r²SCAN0 gives tetragonal Ta5Ge3 (No. 140) a formation energy of -0.55 eV per atom.